| Compound | Case | Method | Ionization potential (IP) [eV] |
|---|---|---|---|
| double perovskite Ca2ScSbO6(010) | 5.6 Å thick film | DFT-r2SCAN | 5.79 |